[r²SCAN+SOC] LaV2Si2C (P4/mmm), Ge substituting for Si, 1 in 8: substitution energy = 0.04 eV
[BEEF-vdW] ordered In0.8Al0.2As (I-4), (100) face, film 9.5 angstroms in thickness: IP = 4.79 eV
[HLE17] Ba2CaMoO6 (C2/m), (010) surface, 5.9 Å film: IP = 6.14 eV
[GGA-PBEsol] cesium manganese bromide Cs2MnBr6 (Fm-3m) (remark: without LO-TO splitting): highest optical phonon frequency at Γ = 262 1/cm
[r²SCAN+D4] ordered InAs0.75Sb0.25 (Pmm2), neutral Li interstitial (Li_i), 32 atoms/cell: calculated ε(lowest unoccupied) − ε(highest occupied) = 0.000 eV
[r²SCAN] bismuth sulfide Bi5S8 (F-43m), Se at the S position (Se_S) (3-fold site), 1 of 16 replaced: cell length a = 11.65 Å, average of the 3 shortest interatomic distances from the doping site = 2.844 Å, per-atom volume change ΔV/V_0 = 0.181 %
[TASK] NaLiSeO4 (I-4), (100) face, film 10.5 angstroms in thickness: IP = 7.81 eV
[r²SCAN+rVV10] Ba3LaTa2O9 (P-3m1), Ti substituting for Ta, 1 in 6: substitution energy = -1.66 eV
[r²SCAN+D3(BJ)-ATM] scandium aluminum tantalum oxide ScAlTa2O8 (P2/m), Zn at the Al position (Zn_Al), 1 of 4 replaced (remark: doubtful): total magnetization of the cell = 0.319 μB, largest local spin magnetic moment μ_spin = 0.019 μB
[DD-RSH-CAM] uranium bismuth oxide UBi2O6 (P-3m1), Pb at the Bi position (Pb_Bi), 1 of 8 replaced (remark: doubtful): calculated widest band gap in the vicinity of the Fermi level = 1.457 eV
[GGA-PBEsol] Hg2SeS (Cm): mean bond length at the Se site for 4-fold coordination = 2.644 Å, mean bond length at the S site for 4-fold coordination = 2.559 Å
[GGA-PBEsol] chromium molybdenum arsenide CrMoAs2 (Pmc21), (110) face, film 14.5 angstroms in thickness (remark: doubtful): net magnetization = 0.02 μB/atom
[r²SCAN] rhombohedral Mn5Al8, Si at the Mn position (Si_Mn) (next to 6 Al and 6 Mn), 1 of 10 replaced: density of states within about 0.4 eV of the Fermi energy = 0.485 states/eV per atom, spin polarization near the Fermi level = -21.39 %, total magnetization of the cell = 25.45 μB, largest local spin magnetic moment μ_spin = 3.468 μB
[GGA-PBEsol] strontium palladium nickel arsenide Sr2PdNi3As4 (P-4m2): elastic constant C33 = 172.7 GPa, elastic constant C44 = 54.80 GPa, VRH Poisson's ratio = 0.309
[r²SCAN] intermetallic TiWPt2Al4 (Pmm2), In at the Al position (In_Al) (site 2 of 4), 1 of 16 replaced: density of states within about 0.4 eV of the Fermi energy = 0.502 states/eV per atom
[HSE12s] manganese aluminum silicide MnAl6Si2 (P-62m), (10-10) face, film 17.7 angstroms in thickness (remark: doubtful): work function = 3.62 eV
[GGA-PBEsol] intermetallic HfNb2Ga2 (P4/mbm), (100) face, film 14.0 angstroms in thickness: surface energy per unit area = 2.71 J/m2
[GGA-PBEsol] ordered AlP0.4As0.6 (Imm2): E_form = -0.49 eV per atom
[GGA-PBEsol] intermetallic MgAu2Ga (P63/mmc), (10-10) face, film 3.8 angstroms in thickness: work function = 4.29 eV
[GGA-PBEsol] Sr2MgZn (P4/mmm), (110) surface, 11.0 Å film: surface energy per unit area = 0.56 J/m2
[r²SCAN+D3(BJ)] cesium gallium selenide CsGaSe2 (C2/c): calculated widest band gap in the vicinity of the Fermi level = 2.949 eV, calculated ε(lowest unoccupied) − ε(highest occupied) = 2.949 eV
[r²SCAN+SOC] 211 MAX phase Nb2AlC, Bi at the Nb position (Bi_Nb), 1 of 16 replaced: density of states within about 0.4 eV of the Fermi energy = 0.381 states/eV per atom
[HSE] Mg2Zn4S5Se (Cm), Ga at the Zn position (Ga_Zn) (site 2 of 4), 1 of 12 replaced: calculated widest band gap in the vicinity of the Fermi level = 2.227 eV, largest local spin magnetic moment μ_spin = 0.247 μB
[MS-B86bl] intermetallic RhPt3Al4 (R3): density of states within about 0.4 eV of the Fermi energy = 0.415 states/eV per atom
[GGA-PBEsol] β-Ni2P2O7, (110) face, film 14.9 angstroms in thickness (remark: not the ground state): CBM depth below vacuum = 5.93 eV
[HSE12s] barium platinum arsenide BaPt3As (Cmcm): calculated band gap = 0.00 eV
[GGA-PBEsol] hafnium zinc antimonide Hf5ZnSb3 (P63/mcm), neutral Zn self-interstitial (Zn_i), relative to the pure elements, supercell of 36 atoms: defect formation enthalpy ΔH_f = 4.35 eV
[HSE12] HBiSe2O6 (Cmc21), sheet, 3 layers: calculated min. direct gap = 4.050 eV
[HSE] intermetallic Ca2NiZn7 (C222), Ag at the Zn position (Ag_Zn) (site 2 of 5), 1 of 21 replaced (remark: doubtful): substitution energy = 0.16 eV
[vdW-DF] hafnium molybdenum carbide Hf4MoC5 (R-3m): density of states within about 0.4 eV of the Fermi energy = 0.223 states/eV per atom
[vdW-DF3-opt1] yttrium osmium silicide YOs2Si2 (I4/mmm), (100) face, film 6.2 angstroms in thickness: density of states within about 0.2 eV of the Fermi energy = 0.774 states/eV per atom
[r²SCAN] RbLiHgF6 (P312), neutral Hg interstitial, 27-atom cell: maximum host-atom displacement = 0.354 Å